r2SCAN+rVV10 run on a-SiO2 (4.1 OH/nm²), gain peak (mostly the antisymmetric C-H stretch of CH3 bonded to C) in the infrared difference spectrum (after less before, reacting groups only, field normal to the surface, 20 cm-1 line width) of the step O-H* + SiMe3(OEt) → O-SiMe2(OEt)* + CH4, supercell cross-section 1.5 nm² (remark: not checked against measurements; one small patch, and a learned potential made the glass; the product may have lower forms) finished: height-matched single-line IR intensity gained per simulation cell = 16 km/mol
HSE06 hybrid DFT run on monoclinic HfO2 (P21/c), Nb on Hf's site next to Sr on Hf's site, charge 0, spin 1/2, about C1 symmetry, nucleus: Hf with 7 O at 2.03 to 2.28 Å, 3.89 Å from the atom with the most spin (remark: this charge is never the stable one; the isotropic part lacks core polarization) finished: ¹⁷⁷Hf isotropic hyperfine parameter a_iso = 6.16 MHz, ¹⁷⁷Hf anisotropic hyperfine parameter b (A∥ = a + 2b) = 3.05 MHz